Simulation summary

Q: What does transition-state theory on RPBE//r²SCAN+rVV10 give for the reaction ZnEt* → Zn* + Et* (further dissociation; following ZnEt2 → ZnEt* + Et*; the grafted Zn is bonded to three Al of the surface) on bare Al(111) surface (surface cell area 1.10 nm²) (remark: not checked against measurements)?
A: The log10 of the rate coefficient for crossing the barrier, in s⁻¹, at 100 °C is 1.1, the log10 of the rate coefficient for crossing the barrier, in s⁻¹, at 200 °C is 3.4, the log10 of the rate coefficient for crossing the barrier, in s⁻¹, at 300 °C is 5.0 and the log10 of the rate coefficient for crossing the barrier, in s⁻¹, at 400 °C is 6.1.

Q: What does finite-field PBEsol give for those unreacted O-H bonds that were held in place (14 per cell) around the step O-SiMe3* + TiCl4 → O-TiCl3* + SiMe3Cl (earlier: SiMe3(NMe2) binds at O-H and loses NMe2 as HNMe2) on hydroxylated α-Al2O3(0001), with 15.3 bridging OH per nm² (1.4 nm² cell) (remark: not checked against measurements; each bond is taken as a local mode)?
A: The total IR int. of their str. modes (before step, out-of-plane E-field) is 64 km/mol.

Task: estimate the HSE06 result for Pd_{Sn} in rutile SnO₂ (charge +1, spin 1/2, about C2v symmetry, nucleus: Sn with 6 O at 2.02 to 2.27 Å, 2.27 Å from the atom with the most spin, mean of 2 alike) (remark: the isotropic part lacks core polarization).
Answer: smallest-magnitude ¹¹⁹Sn A-tensor principal component 60.5 MHz, A(¹¹⁹Sn) principal value (middle in magnitude) 65.1 MHz and largest-magnitude principal value of the ¹¹⁹Sn hyperfine tensor 75.4 MHz

Task: estimate the HSE06 on r²SCAN geometries result for a Ga atom (bonded to 4 O; 1.57 Å from the defect) at an O vacancy with one H 2.9 Å away (charge -1; as H on metal; the missing O was bonded to 3 Ga; the metals nearest to the vacant site are Ga at 1.3 Å, Ga at 1.6 Å, Ga at 2.6 Å, Ga at 3.5 Å and Ga at 3.5 Å) in amorphous Ga2O3 (remark: such values missed their lab check; a learned potential made the glass; metals trap two of the electrons).
Answer: ⁷¹Ga quadrupolar coupling constant C_Q 23.0 MHz

Task: estimate the HISS result for a missing O atom with added H near the Al₂O₃-on-As-terminated-In₀.₅Ga₀.₅As(001) interface (5.2 Å into amorphous Al₂O₃ from interface 1, the upper As-terminated In₀.₅Ga₀.₅As(001) face against Al₂O₃) (remark: one site in one model; a lower structure may be missing; not checked against measurements).
Answer: ΔE(passivation) with H₂ molecules as the source or sink of atoms, for ε_F at midgap in In₀.₅Ga₀.₅As (negative values exothermic) -0.56 eV

Q: What does rev-vdW-DF2 give for CHOH(a) → CH(a) + OH(a) on the iridium (100) surface (remark: this method missed its lab check)?
A: The barrier height from the adsorbed reactant to the transition state is 0.45 eV.

Task: estimate the r²SCAN with half a core hole result for an O atom (neighbours In at 2.18 Å (which has 5 O), In at 2.22 Å (5 O), In at 2.26 Å (6 O), In at 2.27 Å (5 O)) in amorphous InGaZnO4 (cooled at 270 K/ps) (defect-free, quenched sample 8, 1 eV broadening, energy scale calibrated to ZnO's measured peak) (remark: not checked against measurements; a learned potential made the glass).
Answer: X-ray absorption cross-section σ at O K-edge peak 1 of 3 1.06 Mb, σ_abs at O K-edge peak 2 of 3 1.16 Mb and O K-edge XANES peak cross-section (peak 3 of 3) 0.49 Mb

Task: estimate the PBEsol on HSE06 geometries result for Hf on Al's site next to a vacancy of N in wurtzite AlN in P63mc (charge -1, spin 1/2, about C1 symmetry, nucleus: Al with 4 N at 1.87 to 1.90 Å, 5.3 Å from the atom with the most spin).
Answer: ²⁷Al nuclear quadrupole coupling constant (NQCC) -2.31 MHz and Voronoi spin population of the atom 0.011 electrons

Q: What does RPBE give for substitutional S on an Mo site at the coincidence interface between tetragonal MoSi₂(110) and Ru(0001) (1 solute per 1.24 nm², 7:19 surface unit cell match, twist angle 4.2°, Ru strain 1.6% and 1.3%) (remark: the same calculation in r2SCAN missed its lab check; an idealized interface, with no sites tried inside the Ru; the conductor would break within itself first)?
A: The effect of solute on work of separation, per solute atom, Rice-Wang (positive = cohesion-enhancing, negative = embrittling), Ru-side fracture surface carrying the solute is -3.49 eV.

Task: estimate the DD-r²SCAN result for Fe_{Zr} in m-ZrO₂ (total magnetic moment 4 μB for q = 0 and 5 μB for q = -1) (remark: the spin is unsure; the host also self-traps holes; from an extrapolated curve; such barriers missed their lab check, and real ones can be far lower).
Answer: hole capture barrier E_b (classical, CCD, initial charge state q = -1) 0.01 eV

Q: What does RPBE ΔSCF on r²SCAN+rVV10 geometries give for a Cl atom (bonded to B, and to 2 Cu of the surface) of intact adsorbed BCl3 on bare Cu(100) surface (θ = 0.99 nm⁻²) (remark: not checked against measurements)?
A: The Cl 2p3/2 binding energy shift relative to Cl bonded to B in gas-phase BCl₃ (work function of the adsorbate-free surface added) is -2.90 eV.

Task: estimate the ωB97M(2) with measured sublimation enthalpies and rev-vdW-DF2's formation energy of the solid result for the reaction 1/2 [CoCl2]2(g) + 5/3 SiH3N(CH3)2(g) → CoSi(s) + 2/3 SiCl3N(CH3)2(g) + CH3NCH2(g) + 3 H2(g) (remark: the same calculation in ωB97M-V missed its lab check).
Answer: heat of reaction at 298 K (ΔH) -1.94 eV

Task: estimate the rev-vdW-DF2 on r²SCAN+rVV10 geometries result for the reaction Si-O + H2S → Si-SH + H-O of one molecule with one Si-O bond in porous methylated silica glass (SiCOH) containing two CH3 groups per three Si (modeled by Si₂₇C₁₈O₄₅H₅₄) (one site selected for low final-state energy, d(Si–O) = 1.63 Å, ∠Si–O–Si = 151°, attacked Si with 3 O and 1 C neighbors, leaving O with 2 Si) (remark: the same calculation in r2SCAN+rVV10 missed its lab check on reaction energies; the glass is a bond-switching model).
Answer: ΔE_rxn (vs. free molecule + empty glass, negative = favourable) 0.11 eV

Q: What does HISS give for a single Cl-for-O substitution in an amorphous oxide with cation composition In:Ga:Zn = 1:1:2 (where the removed O had bonds to Zn (1.98 and 2.13 Å) and In (2.11 and 2.21 Å)) (remark: a learned potential made the glass; not checked against measurements; one site in one model; includes a lasting rearrangement of the glass)?
A: The Fermi level, counted upwards from the conduction band minimum, at which the ion takes two electrons and parts into a neutral O vacancy and a distant ion (charge +1) is 0.12 eV.

Task: estimate the r²SCAN+rVV10 result for the reaction O-H* + SiH3(NiPr2) → O-SiH3* + HNiPr2 (first ligand exchange) on dried amorphous SiO2, with strained, exposed Si and 1.4 free OH per nm² (1.45 nm² surface cell) (remark: not checked against measurements; one patch of a glass that a learned potential made).
Answer: reaction energy from separated reactants to separated products -0.81 eV, reaction energy ΔE at the best site sampled, with reactants and products at infinite separation -0.87 eV, energy change on going from infinitely separated reactants to surface-bound products, before any desorb -1.51 eV and energy of desorption of the volatile reaction product 0.70 eV

Task: estimate the r²SCAN+rVV10//rev-vdW-DF2 result for bond cleavage in adsorbed CH₃CH₂CH₂ yielding CH₃CH₂CH* + H* on the Mo/Si termination of tetragonal MoSi₂(110) (remark: the same calculation in rev-vdW-DF2 missed its lab check).
Answer: barrier height from the adsorbed reactant to the transition state 0.66 eV

Task: estimate the r2SCAN result for an added Y atom (bonded to 7 O at 2.16 to 2.69 Å; 2.9 Å into the orthorhombic Hf0.5Zr0.5O2 from the electrode's outer plane that the polarization points towards) at Y on Hf's site (2.9 Å into the orthorhombic Hf0.5Zr0.5O2 from the electrode's outer plane that the polarization points towards) in a stack of TiN(111)/o-Hf₀.₅Zr₀.₅O₂/TiN(111) heterostructure with extra O at an areal density of 5.6 nm⁻² (remark: one small model of the interface; the oxide has a head-to-head domain wall).
Answer: ground-state Bader charge of Y 2.16 e and number of screening electrons drawn onto the core-hole atom in states within roughly 1 eV of the Fermi energy 0.42

Task: estimate the DLPNO-CCSD(T)/CBS//B3LYP-D4 plus ωB97M-V/SMD solvation result for Si–H bond cleavage in the silicon cluster model Si(SiH₃)₃-H by OH⁻ in aqueous solution (microsolvated with 1 extra explicit H₂O, c(etchant) = 1 mol L⁻¹, associative mechanism, an alternative to the lowest path found) (remark: this method missed its lab check; with so few waters the barrier may be far off).
Answer: Gibbs energy of activation at 25 °C taken as the largest increase from the reactants or any preceding minimum 66.8 kJ mol⁻¹

Q: What does RPBE//rev-vdW-DF2 give for the reaction chd* → cyclo[CH2CHCHCHCHCH]* + H* on Mo(110) precovered with 1.1 PhMe per nm² (1.75 nm² cell, chd: 1,3-cyclohexadiene)?
A: The barrier height from the adsorbed reactant to the transition state is 0.12 eV.

Task: estimate the ωB97M-V//ωB97X-D3(BJ) result for the reactant-side complex (gas-phase silylation, MoF₅ + SiH₂Cl₂ → Mo(SiHCl₂)F₄ + HF) (spin multiplicity 2) (remark: not checked against measurements).
Answer: enthalpy change from the free reactants at 298 K -32.1 kJ mol⁻¹

Q: What does ωB97M-V/C-PCM//B3LYP-D4 give for the aqueous cleavage of the In-P bond of In(OH)2(H2O)-PH2 (a cluster model of InP) by OH⁻ (3 further explicit waters, etchant at 1 mol/L, hydrolysis) (remark: this method missed its lab check; includes the metal's uptake of water; the metal may hold too few waters)?
A: The Gibbs energy of the first transition state relative to the separated reactants, In-P breaks, 25 °C is 46.6 kJ mol⁻¹ and the ΔG(INT) vs. separated reactants, bond cleaved and no new non-water ligand on the metal, 25 °C is 36.0 kJ mol⁻¹.

Task: estimate the PBEsol on rescaled r²SCAN geometries result for Br bound to the Ta vacancy in TaN in P-6m2, no. 187 (Br coordination: 6 N + 7 Ta, vacancy E_f included, Br ref.: HBr with H₂ evolved, Ta ref.: pure element) (remark: not checked against measurements).
Answer: solution energy without ZPE correction 7.89 eV and solution energy with zero-point vibrational energy (ZPVE) evaluated at the r2SCAN level 7.90 eV

Q: What does ωB97M-V/SMD//B3LYP-D4 give for the first transition state in the aqueous cleavage of the Si-C bond of Si(OH)2F-CH2SiH3 (a cluster model of SiC or SiCO) by F⁻ with NH4⁺ (3 further explicit waters, etchant at 1 mol/L, its parts already together, associative path; at this point: Si-F forms)?
A: The Si(central)–C(leaving) Wiberg index is 0.76, the intrinsic atomic orbital partial charge on the central silicon atom is 1.86 e, the q_IAO(leaving C) is -1.13 e and the forming-bond Si–F Wiberg index is 0.20.

Task: estimate the HSE06 result for a C_{B}-V_{N} pair in hexagonal BN (at the measured lattice, charge -1, spin 1/2, about C1 symmetry, nucleus: C with 2 B at 1.55 to 1.71 Å and 1 N at 1.60 Å, part of the defect and with the most spin) (remark: this charge is never the stable one).
Answer: isotropic ¹³C hyperfine coupling constant 78.2 MHz, b(¹³C) (where A∥ = a + 2b) 58.7 MHz, Voronoi spin population of the atom 0.628 electrons, net s-electron spin within the atom's projector augmented-wave sphere 0.022 electrons and integrated p spin density inside the atomic PAW sphere 0.319 electrons

Task: estimate the RPBE result for SiC in P6₃mc, no. 186 (wurtzite phase, under uniaxial tensile stress in the [0001] direction) (remark: the same calculation in r2SCAN missed its lab check).
Answer: ideal tensile strength σ_ideal at the first Cauchy stress maximum 42.9 GPa

Q: What does transition-state theory on PBE0-D3(BJ) on r²SCAN+rVV10 geometries give for one Ar atom in amorphous GeO2 (remark: not checked against measurements; a learned potential made the glass; uncertain by an order of magnitude or more; a real film may be far more permeable)?
A: The log10 of the permeability coefficient in mol/(m·s·Pa) at infinite dilution and 25 °C, median over 5 simulation cells is -32.7, the log10 of the permeability coefficient in mol/(m·s·Pa) at infinite dilution and 200 °C, median over 5 simulation cells is -25.8 and the log10 of the permeability coefficient in mol/(m·s·Pa) at infinite dilution and 400 °C, median over 5 simulation cells is -22.3.

Task: estimate the PBE0-D3(BJ)//ωB97X-D3(BJ) result for gaseous B(NH2)(NHtBu)2 (name: aminobis(tert-butylamino)borane) (remark: not checked against measurements).
Answer: first adiabatic ionization energy 7.41 eV

Task: estimate the transition-state theory with Eckart tunneling on PBE0-D3(BJ)//ωB97X-D3(BJ) result for the gas-phase reaction MoCp2 + C6H5OH → MoH(OC6H5)Cp2 (second reactant: a molecular model of a phenolic hydroxyl; surface modeled: an oxidised carbon mask, or a resist) (remark: not checked against measurements; needs a change of spin, so may be far slower; another path, which needs no crossing of spins, may set the rate).
Answer: log10 of the high-pressure-limit rate constant (cm³ molecule⁻¹ s⁻¹) for the singlet pathway at 100 °C -21.0, log10 of the high-pressure-limit rate constant (cm³ molecule⁻¹ s⁻¹) for the singlet pathway at 200 °C -20.0, log10 of the high-pressure-limit rate constant (cm³ molecule⁻¹ s⁻¹) for the singlet pathway at 300 °C -19.4 and log10 of the high-pressure-limit rate constant (cm³ molecule⁻¹ s⁻¹) for the singlet pathway at 400 °C -18.8

Task: estimate the HSE06 on r²SCAN+rVV10 geometries result for Y,P co-doped antipolar orthorhombic Pbca Hf₀.₅Zr₀.₅O₂ with 6.25% Y and 6.25% P on the cation sites (zero stress, one Hf₁₄Zr₁₄Y₂P₂O₆₄ special quasirandom structure (SQS)) (remark: not checked against measurements).
Answer: calculated E_g (counting any defect levels) 5.14 eV

Q: What does r2SCAN give for polar Pca2₁ HfO₂ with cation-site fractions of 3.12% Si and 3.12% Sn (zero stress, single Hf₃₀SiSnO₆₄ SQS, homogeneous polarization switching via Pbcm, O ions crossing the cation planes) (remark: the same calculation in r2SCAN+rVV10 missed its lab check; real films switch at far lower fields)?
A: The intrinsic switching field from the maximum slope of the energy path, forward is 20.7 MV/cm and the ideal coercive field from the steepest point of the switching energy profile, backward is 21.0 MV/cm.

Q: What does HSE06 on r²SCAN geometries give for an In atom (bonded to 4 O; to 5 O without the defect; 3.53 Å from the defect) at interstitial H (charge +1; as a hydroxyl; nearest metals Zn at 2.3 Å, In at 2.5 Å, In at 2.6 Å, In at 2.8 Å and In at 2.9 Å) in amorphous In-Zn oxide (In:Zn = 1:2) (remark: such values missed their lab check, which had only other elements; a learned potential made the glass)?
A: The QCC C_Q for In-115 is -163 MHz.

Task: estimate the PBEsol on HSE06 geometries result for Lu on Hf's site next to Sn on Hf's site in monoclinic HfO2 in P21/c (charge +1, spin 1, about C1 symmetry, nucleus: Lu with 7 O at 2.19 to 2.38 Å, part of the defect, 2.23 Å from the atom with the most spin) (remark: the isotropic part lacks core polarization).
Answer: isotropic hyperfine constant a_iso of lutetium-175 2.21 MHz and anisotropic ¹⁷⁵Lu hyperfine constant b (A∥ = a + 2b) 7.44 MHz